Calculated properties

- amorphous In-Ga-Zn-O (In:Ga:Zn = 3:1:1), O atom (bonded to 2 In and 1 Ga; 3.20 Å from the defect) at interstitial H (charge -1; as a hydroxyl; nearest metals In at 2.7 Å, In at 2.8 Å, In at 2.9 Å, Ga at 2.9 Å and Zn at 3.1 Å): LAK on r²SCAN geometries (remark: such values missed their lab check; a learned potential made the glass; it may ionize in a larger cell; metals trap two of the electrons, and in HSE06 such forms are almost never as stable as charge +1; includes a lasting rearrangement of the glass) oxygen-17 quadrupolar coupling C_Q 3.36 MHz
- amorphous In-Ga-Zn-O (In:Ga:Zn = 4:2:3), O atom (bonded to 1 In and 2 Ga; 1.82 Å from the defect) at interstitial H (charge -1; as a hydroxyl; nearest metals Zn at 2.3 Å, Ga at 2.5 Å, Zn at 2.6 Å, In at 2.8 Å and Zn at 2.9 Å): DFT (r2SCAN) (remark: such values missed their lab check; a learned potential made the glass; it may ionize in a larger cell; metals trap two of the electrons, and in HSE06 such forms are almost never as stable as charge +1; includes a lasting rearrangement of the glass) oxygen-17 quadrupolar coupling C_Q 4.71 MHz, EFG asymmetry parameter η 0.41
- amorphous In-Ga-Zn-O (In:Ga:Zn = 5:1:6), O atom (bonded to 4 In at 2.10 to 2.60 Å), defect-free, quenched sample 1: LAK on r²SCAN geometries (remark: such values missed their lab check; a learned potential made the glass) oxygen-17 quadrupolar coupling C_Q 3.22 MHz
- gallium zinc oxide (amorphous, 1 Ga per 1 Zn), O atom (bonded to 2 Ga and 1 Zn; 3.29 Å from the defect) at interstitial H (charge -1; as H on metal; nearest metals Zn at 1.7 Å, Zn at 1.9 Å, Zn at 2.3 Å, Zn at 2.8 Å and Zn at 3.0 Å): DFT (r2SCAN) (remark: such values missed their lab check; a learned potential made the glass; usually not the lowest form at this charge; includes a lasting rearrangement of the glass) oxygen-17 quadrupolar coupling C_Q 4.19 MHz, EFG asymmetry parameter η 0.61
- low-density amorphous InGaZnO4 (5.24 g/cm³), O atom (bonded to 1 In, 1 Ga and 2 Zn; 2.42 Å from the defect) at an O vacancy holding two H (charge 0; as two H on metals; the missing O was bonded to 2 Ga and 1 Zn; nearest metals Zn at 1.7 Å, Ga at 2.0 Å, Ga at 2.7 Å, Zn at 2.8 Å and Zn at 3.5 Å): DFT (r2SCAN) (remark: such values missed their lab check; a learned potential made the glass; includes a lasting rearrangement of the glass) oxygen-17 quadrupolar coupling C_Q 1.20 MHz, EFG asymmetry parameter η 0.63
- amorphous In-Ga-Zn oxide (In:Ga:Zn = 1:2:1), O atom (bonded to 2 Ga and 2 Zn at 1.89 to 2.32 Å), defect-free, quenched sample 4: r²SCAN with semicore states (remark: such values missed their lab check; a learned potential made the glass) oxygen-17 quadrupolar coupling C_Q 2.94 MHz
- amorphous In-Ga-Zn-O (In:Ga:Zn = 2:1:1), O atom (bonded to 2 In and 1 Zn at 2.06 to 2.12 Å), defect-free, quenched sample 6: LAK on r²SCAN geometries (remark: such values missed their lab check; a learned potential made the glass) oxygen-17 quadrupolar coupling C_Q -2.55 MHz
- indium gallium oxide (amorphous, 1 In per 2 Ga), O atom (bonded to 2 In and 2 Ga at 1.94 to 2.21 Å), defect-free, quenched sample 1: HSE06 on r²SCAN geometries (remark: such values missed their lab check; a learned potential made the glass) oxygen-17 quadrupolar coupling C_Q 1.90 MHz
- gallium zinc oxide (amorphous, 1 Ga per 5 Zn), O atom (bonded to 1 Ga and 3 Zn at 1.88 to 2.11 Å), defect-free, quenched sample 1: DFT (r2SCAN) (remark: such values missed their lab check; a learned potential made the glass; the sign means little, as η is near 1) oxygen-17 quadrupolar coupling C_Q -2.87 MHz, EFG asymmetry parameter η 0.91
- amorphous In-Ga-Zn oxide (In:Ga:Zn = 3:1:2), O atom (bonded to 4 In; 3.64 Å from the defect) at interstitial H (charge +1; as a hydroxyl; nearest metals In at 2.4 Å, In at 2.6 Å, In at 2.8 Å, In at 2.9 Å and In at 3.4 Å): HSE06 on r²SCAN geometries (remark: such values missed their lab check; a learned potential made the glass) oxygen-17 quadrupolar coupling C_Q -2.53 MHz
- amorphous In-Ga-Zn-O (In:Ga:Zn = 1:3:6), O atom (bonded to 1 Ga and 2 Zn at 1.81 to 2.01 Å), defect-free, quenched sample 4: DFT (r2SCAN) (remark: such values missed their lab check; a learned potential made the glass; the sign means little, as η is near 1) oxygen-17 quadrupolar coupling C_Q -4.88 MHz, EFG asymmetry parameter η 0.92
- amorphous In-Ga oxide (In:Ga = 2:1), O atom (bonded to 2 In and 1 Ga; 3.54 Å from the defect) at an O vacancy (charge 0; the missing O was bonded to 1 In and 2 Ga; nearest metals Ga at 2.0 Å, In at 2.1 Å, Ga at 2.3 Å, In at 2.4 Å and In at 3.2 Å): HSE06 on r²SCAN geometries (remark: such values missed their lab check; a learned potential made the glass) oxygen-17 quadrupolar coupling C_Q 5.57 MHz
- amorphous In-Ga-Zn oxide (In:Ga:Zn = 10:1:1), O atom (bonded to 3 In at 2.05 to 2.07 Å), defect-free, quenched sample 3: LAK on r²SCAN geometries (remark: such values missed their lab check; a learned potential made the glass) oxygen-17 quadrupolar coupling C_Q 5.18 MHz
- amorphous Ga-Zn oxide (Ga:Zn = 2:1), O atom (bonded to 2 Ga and 1 Zn; 2.49 Å from the defect) at an O vacancy holding two H (charge 0; as two H on metals; the missing O was bonded to 3 Ga; nearest metals Ga at 1.9 Å, Ga at 2.0 Å, Ga at 2.4 Å, Ga at 3.3 Å and Ga at 3.4 Å): DFT (r2SCAN) (remark: such values missed their lab check; a learned potential made the glass) oxygen-17 quadrupolar coupling C_Q 5.78 MHz, EFG asymmetry parameter η 0.52
- amorphous In-Ga-Zn oxide (In:Ga:Zn = 1:3:2), O atom (bonded to 2 Ga and 1 Zn at 1.83 to 2.17 Å), defect-free, quenched sample 2: DFT (r2SCAN) (remark: such values missed their lab check; a learned potential made the glass) oxygen-17 quadrupolar coupling C_Q 4.17 MHz, EFG asymmetry parameter η 0.87
- indium gallium oxide (amorphous, 3 In per 1 Ga), O atom (bonded to 4 In at 2.17 to 2.25 Å), defect-free, quenched sample 4: LAK on r²SCAN geometries (remark: such values missed their lab check; a learned potential made the glass) oxygen-17 quadrupolar coupling C_Q 2.05 MHz